{"compound": "monoclinic Cd₃SbBr₃", "space_group": "Pm", "method": "MACE-MPA-0 (machine-learned potential)", "V/N [Å³ per atom]": 39.4}
{"compound": "tetragonal intermetallic CoNiAg₄", "space_group": "P4/mmm", "system": "on the lattice of CoNiCu4", "method": "r2SCAN+rVV10", "computed E_g [eV]": 0.00}